First-principles data

According to HSEsol, Cu4 W1 [Pm, monoclinic] has a D(E) averaged from about 0.4 eV below to about 0.4 eV above E_F of 0.431 states/eV per atom.
According to HSE06, a neutral Pd vacancy (site 3 of 3) in Y2Pd4GaSn3 [P-4m2] (30-atom cell) has a D(E) averaged from about 0.4 eV below to about 0.4 eV above E_F of 0.435 states/eV per atom.
According to PBEsol, a neutral vacant zinc site in Ca4 Cu3 Zn1 [Pmm2, orthorhombic] (32-atom cell) has a D(E) averaged from about 0.4 eV below to about 0.4 eV above E_F of 0.618 states/eV per atom.
According to HSE06, a lead dopant on an antimony site in Ca6 Ni1 Sb2 [P-62m, hexagonal] (1 in 12) has a D(E) averaged from about 0.4 eV below to about 0.4 eV above E_F of 0.500 states/eV per atom.
According to LDA, a carbon dopant on a nitrogen site in La2 N2 Zn1 [I4/mmm, tetragonal] (1 in 10) (remark: doubtful: the cells may differ in a second way, such as a distortion that only some of them made, so their differences needn't come from the stated change) has a D(E) averaged from about 0.4 eV below to about 0.4 eV above E_F of 0.273 states/eV per atom.
According to r²SCAN+D3(BJ), a neutral boron interstitial defect in Ca3 Zn1 [Cmcm, orthorhombic] (24-atom cell) has a D(E) averaged from about 0.4 eV below to about 0.4 eV above E_F of 0.895 states/eV per atom.
According to r²SCAN+SOC, a tin dopant on an aluminum site in Al1 Ni1 Ta4 [P4/mcc, tetragonal] (1 in 4) has a D(E) averaged from about 0.4 eV below to about 0.4 eV above E_F of 0.667 states/eV per atom.
At the HISS level, a molybdenum dopant on a vanadium site in L12 VRh3 (1 in 8) shows a D(E) averaged from about 0.4 eV below to about 0.4 eV above E_F of 0.382 states/eV per atom.